First-principles data

The Mg_Si–Si_C complex in 4H-SiC in P6_3mc (4H host, Si-sublattice h site and C-sublattice k site, +1 charge state, spin-1/2, near-Cs symmetry) was studied in PBEsol on HSE06 geometries (remark: this charge is never the stable one), where its net unpaired spin on all carbon atoms combined equals 0.44 electrons, its net unpaired spin on all magnesium atoms combined equals 0.01 electrons and its net unpaired spin on all silicon atoms combined equals 0.56 electrons.